We ran HSE06 on r2SCAN geometries on C-doped GaAlAs₂ (P-4m2, 1.4×10²¹ cm⁻³, 12.5% of Al sites substituted) (long-range-ordered alloy, regularly spaced neutral dopants, constrained to the pristine r2SCAN cell, no SO coupling) (remark: not checked against measurements) and found that its theoretical average minority-spin in-gap impurity band energy relative to the VBM is 1.65 eV, its theoretical bottom of the in-gap minority-spin impurity band, measured from the valence band maximum is 1.03 eV, its theoretical energy from the top of the valence band to the top of the minority-spin impurity band within the bandgap is 1.81 eV, its occupation of the minority-spin impurity band in the band gap is 25 %, its in-gap IB weight on C (minority spin, ↓) is 20 % and its projection of the spin-down (minority) in-gap impurity band onto the atoms adjacent to C is 36 %.
When an ordered monolayer of the carboxylic acid C13H26O2 (R-COOH → RCOO* + H*, R = dodecyl, H* on a surface anion) on bare wurtzite ZnO(10-10) (2.98 molecules per nm², 1 per cell) is calculated with optB88-vdW on rev-vdW-DF2 geometries (remark: this kind of calculation missed its lab check; such changes were mostly too negative), the vacuum level shift ΔE_vac on coating, excluding band bending is -0.79 eV.
We ran PBEsol on r2SCAN+rVV10 geometries on the perovskite phase of KNbO₃ ((111) film, ε_biax = 0%, Cm, pseudocubic axes ordered a ≤ b ≤ c) (remark: not checked against measurements; functionals give different space groups) and found that its a-axis Born effective charge averaged over the O atoms is -3.10 e, its bb component of the Born effective charge tensor averaged over O sites is -3.03 e and its mean Born effective charge Z*_cc of O is -3.03 e.
We ran CCSD(T)//ωB97X-D3(BJ) on the gas-phase electron-impact dissociative ionization Pd(O₂CH)₂ + e⁻ → O₂CH⁺ (rearranged) + Pd(O₂CH) + 2e⁻ (remark: not checked against measurements) and found that its thermochemical threshold at 0 K is 11.08 eV.